First-principles data

Calculations on an isolated sheet of AlSb with DFT-PBEsol yield an average DOS within approximately ±0.4 eV of the Fermi level of 0.498 states/eV per atom.
Calculations on a neutral Se vacancy defect (VSe) (site 6 of 6) in WZr$_{3}$S$_{2}$Se$_{6}$ (P3m1) (supercell of 36 atoms) with DFT (LDA) yield an average DOS within approximately ±0.4 eV of the Fermi level of 0.399 states/eV per atom.
Calculations on a neutral N interstitial in RuO2 (P42/mnm) (under +1% of biaxial strain in the (001) plane, 24-atom cell) with BLYP yield an average DOS within approximately ±0.4 eV of the Fermi level of 0.569 states/eV per atom.
Calculations on neutral antisite Zr on the Ni sublattice (ZrNi) (16-fold site) in ZrNi$_{5}$ (F-43m) (supercell of 24 atoms) with optB88-vdW yield an average DOS within approximately ±0.4 eV of the Fermi level of 0.799 states/eV per atom.